First-principles data

ScCoC (space group P4₂/mmc), spins ferromagnetic | PBEsol (remark: doubtful) | largest spin moment on one atom: 0.280 μB
Ca₃Fe₂O₅Cl₂ (space group I4/mmm) | HSE06 | largest spin moment on one atom: 4.230 μB
KVS₂ (space group R3m) | SCAN | largest spin moment on one atom: 1.868 μB
ordered Cd₂Mn₃Te₀.₅S₁.₅Se₃ (space group Pm), spins alternating (010) planes | r2SCAN | largest spin moment on one atom: 4.368 μB | energy relative to the ferromagnetic start: -92.99 meV per Mn atom
MnB2GeO6 (space group R-3), spins ferromagnetic | r2SCAN+rVV10 | largest spin moment on one atom: 4.454 μB
Ti₂Si₂O₇ (space group C2/m), +1.5% uniaxial strain along [010] | HSE06 (remark: doubtful: the run may have ended in a false, metastable or unconverged electronic or spin state) | largest spin moment on one atom: 0.877 μB
RaMoF₆ (space group R3̄m), +2% biaxial strain in the (11-20) plane | r2SCANh | largest spin moment on one atom: 1.720 μB
CsKUBr₆ (space group F4̄3m), +1.5% biaxial strain in the (111) plane | PBEsol | largest spin moment on one atom: 2.084 μB | energy relative to the unstrained cell: 0.962 meV/atom | mean in-plane stress, positive in tension: 0.301 GPa
SrCoPdO6 (space group P-31m), -1% uniaxial strain along [0001] | PBEsol | largest spin moment on one atom: 1.136 μB | uniaxial stress, positive in tension: -0.772 GPa
MnAlCl₆ (space group C2/m) | HSE06 | largest spin moment on one atom: 3.891 μB
VHfS₂Se₂ (space group P3̄m1) | HSE06 | largest spin moment on one atom: 1.376 μB
Mg₂RuFeO₆ (space group R3), R3 order with 54% unlike pairs | MGGAC (remark: doubtful) | largest spin moment on one atom: 4.201 μB
VAu₃ (space group Pm3̄m) | r2SCAN | largest spin moment on one atom: 2.863 μB
Cs₂RbFeF₆ (space group I4/m), spins alternating (101) planes | PBEsol | largest spin moment on one atom: 3.910 μB | energy relative to the ferromagnetic start: -0.85 meV per Fe atom
Co4NiVS8 (space group R3m) | r2SCAN | largest spin moment on one atom: 2.127 μB
Heusler Cu₂MnSn, spins tetrahedral | PBEsol | largest spin moment on one atom: 3.506 μB | density of states within about 0.4 eV of the Fermi level: 0.451 states/eV per atom; vs experiment: Cu2MnSn (Heusler, Fm-3m): ordered moment 4.1 μB (for Mn)
Co2PdSiO4 (space group Fmm2), +3% biaxial strain in the (001) plane | r2SCAN | largest spin moment on one atom: 2.551 μB | energy relative to the unstrained cell: 8.921 meV/atom | mean in-plane stress, positive in tension: 4.019 GPa
W3VSe8 (space group P-6m2), +1.6% biaxial strain in the (10-10) plane | r2SCAN+D3(BJ) | largest spin moment on one atom: 1.088 μB
TlFeCl6 (space group R-3), spins 120° spiral | BLYP | largest spin moment on one atom: 3.707 μB | energy relative to the parallel start: -20.33 meV per Fe atom
InMnGaCl₆ (space group P312), spins ferromagnetic | PBEsol | largest spin moment on one atom: 4.278 μB
Ca₃Ni₂In₇ (space group Cmmm) | PBE | largest spin moment on one atom: 0.000 μB
MoReS₃Se (space group P3m1), at 6 GPa | rev-vdW-DF2 | largest spin moment on one atom: 0.000 μB
Cd₄MnS₄Se (space group I4̄), spins alternating (110) planes | N12 | largest spin moment on one atom: 4.184 μB
CdMnS₂ (space group Cm) | HSE06 | largest spin moment on one atom: 4.459 μB
CrNiSi (space group Pnma), spins parallel | r2SCAN | largest spin moment on one atom: 3.002 μB
InMgTiCl6 (space group P312) | TASK | largest spin moment on one atom: 0.871 μB
Ba₃NiO₄ (space group R3̄c), +2% uniaxial strain along [0001] | WC | largest spin moment on one atom: 1.248 μB
NaGdO₂ (space group R3̄m) | PBEsol+SOC | largest spin moment on one atom: 6.729 μB | largest orbital moment on one atom, in size: 0.019 μB
Mn₂HfZr₂S₈ (space group C2/m) | r2SCAN | largest spin moment on one atom: 4.379 μB
cobalt oxyfluoride (CoOF) (space group P4₁2₁2), spins 90° spiral | LDA | largest spin moment on one atom: 0.983 μB
Pu2O3 (space group P-3m1), +3.6% uniaxial strain along [11-20] | PBEsol+U | largest spin moment on one atom: 5.089 μB; vs experiment: unstrained Pu2O3 (β, hexagonal La2O3 type, P-3m1): ordered moment 0.85 μB (for Pu)
Co₂NiSiO₄ (space group Fmm2) | OFR2 | largest spin moment on one atom: 2.340 μB